Simulation summary

* amorphous HfO2 with 6.7×10¹⁴ OH/cm², reaction [C6H4FN]H* + Hf(NMe2)4 → [C6H4FN]Hf(NMe2)3* + HNMe2 (Hf(NMe2)4 = tetrakis(dimethylamido)hafnium) at a full inhibitor layer of FC6H4NH2 (bound by FC6H4NH2 + OH* → C6H5NF* + H2O; 3.3 per nm²), less one molecule per cell,, 1.19 nm² cell: rev-vdW-DF2//r2SCAN+rVV10 (remark: not checked against measurements; one patch of a glass that a learned potential made) transition-state energy (relative to the separated reactants) 0.02 eV, activation barrier (from the adsorbed state) 0.94 eV